Computed values

* Yb4P2O [I4/mmm, #139]: DFT-PBEsol (remark: doubtful) static ε_r 33.7
* Al4VCr3 [P4/mmm, #123]: PET-OMat-S (machine-learned potential) (remark: without LO-TO splitting) highest Γ-point phonon frequency 325 1/cm
* Nb2ZrSi2C5 [P3m1, #156]: DFT-HSE06 electronic DOS in a window of about ±0.2 eV centered on the Fermi energy 0.264 states/eV per atom
* Ga7Nb10 [P-31m, #162]: DFT-PBEsol elastic stiffness constant C33 311.5 GPa, elastic stiffness constant C44 81.06 GPa, Poisson's ratio (Hill) 0.270, longitudinal wave speed c_L in a polycrystal 5.983 km s⁻¹, polycrystalline shear wave velocity 3.358 km s⁻¹, Debye temperature (elastic) 437.0 K
* C2N2S2Se [Pnma], at 1 GPa: HSE06+D3(BJ) calculated minimum direct band gap 3.366 eV, direction-averaged hole mass m_h (harmonic mean) 1.840 m₀
* Al5CuRu4 [P4/mmm, #123]: DFT-r2SCAN mean atomic volume 13.2 Å^3/atom
* TaHf4N4 [I4/m, #87]: HISS mean atomic volume 12.4 Å^3/atom
* ZrW2NbC4 [C2/m], +1.6% biaxial strain in the (001) plane: DFT-r2SCAN mean atomic volume 11.4 Å^3/atom
* Nb4Ge4BiSb3 [I4mm, #107]: PET-OMat-S (machine-learned potential) lowest zone-center optical phonon frequency (negative if imaginary) 88.68 1/cm
* AuNiCr2 [P4/mmm, #123]: PET-OMat-S (machine-learned potential) K_0 211 GPa
* AlTa5 [C2/m, #12]: DFT-HSE06 Debye temperature (elastic) 284.9 K
* ZnHg5Se5Te [P3, #143]: Stillinger-Weber (force field) K_0 53 GPa
* Ta3LaO9 [Pnma, #62]: DFT-r2SCAN lowest zone-center optical phonon frequency (negative if imaginary) 14.78 1/cm, orientationally averaged electronic relative permittivity ε_r,∞ 5.156, long-wavelength refractive index n_∞ averaged over polarisation directions 2.271
* RbSbF4 [C2, #5]: SevenNet-0 (machine-learned potential) shear modulus (VRH average) 5.60 GPa, E_VRH 14.59 GPa, Poisson's ratio (Hill) 0.303, longitudinal wave speed c_L in a polycrystal 2.303 km s⁻¹, polycrystalline shear wave velocity 1.224 km s⁻¹, Debye temperature (elastic) 147.7 K
* Sc2GeSe [Fmmm, #69]: DFT-PBEsol mean atomic volume 20.1 Å^3/atom
* Li2MgI4 [Imma]: DFT-r2SCAN mean atomic volume 30.5 Å^3/atom
* Ni6Pd4Co3Fe [Pm, #6]: DFT-r2SCAN average nearest-neighbor distance at the 12-coordinate Pd site 2.621 Å
* Ti5Co4Nb [P4/mmm, #123], same cell size and shape as NbCo4Al5: DFT-r2SCAN electronic DOS in a window of about ±0.2 eV centered on the Fermi energy 0.659 states/eV per atom, electron spin polarization in an energy window around E_F 40.82 %, largest on-site spin moment 1.134 μ_B
* Cd2SrP2 [P-3m1, #164]: MACE-MPA-0 (machine-learned potential) K_0 57 GPa
* Hf4Pt4TlInSb2 [I-4]: DFT (LDA) (remark: doubtful: it includes the strain energy of another functional's geometry) E_form -0.87 eV/atom
* Cu6Ge [R-3m, #166]: GFN1-xTB (tight binding) mean atomic volume 14.5 Å^3/atom
* CoTiGe [P-62m, #189], at 10 GPa: MS2 magnetic moment 0.28 μB/atom
* Sn2MoS4Se2 [P-3m1, #164]: rev-vdW-DF2 electronic DOS in a window of about ±0.2 eV centered on the Fermi energy 0.315 states/eV per atom
* Al2B2P3N [P3m1, #156]: DFT-r2SCAN calculated energy gap 0.00 eV
* CuCoAs [F-43m, #216]: PET-OMat-S (machine-learned potential) K_0 118 GPa
* Co6FePd [Cmmm, #65]: DFT-r2SCAN K_0 199 GPa
* LiGe2P3 [Imm2, #44]: DFT-HSE06 electron effective mass 0.23 m₀
* PdFe4Sc5 [P4/mmm, #123]: DFT-r2SCAN magnetic moment 0.61 μB/atom
* Ga2NiRh2MnTi2 [P-4m2, #115]: PET-OMat-S (machine-learned potential) (remark: without LO-TO splitting) highest Γ-point phonon frequency 293 1/cm
* MgAu8 [I4/mmm]: SCAN+rVV10 electronic DOS in a window of about ±0.2 eV centered on the Fermi energy 0.324 states/eV per atom
* Zn2PSb3 [Cmc2_1, #36]: DFT-PBEsol electronic DOS in a window of about ±0.4 eV centered on the Fermi energy 0.230 states/eV per atom
* ZnMn2CrO6 [R3]: SOGGA11 calculated energy gap 0.00 eV